Calculated properties

Experiment gives unstrained Al2ZnO4 (gahnite, Fd-3m) a density of 4602 kg/m³ (293 K). Experiment gives unstrained Al2ZnO4 (gahnite, spinel, Fd-3m) a = 8.085 Å (299 K, X-ray diffraction).
Task: estimate the DFT (PBEsol) result for Al2ZnO4 spinel (+0.75% uniaxial deformation along [111]).
Answer: cell parameter a 8.124 Å, crystallographic density Dx 4.543 g/cm3, mean distance to the closest neighbouring atom 1.929 Å, shortest bond length from Al to its first coordination sphere 1.922 Å, first-shell Al bond distance (max.) 1.928 Å and mean transverse strain ε_trans -0.164 %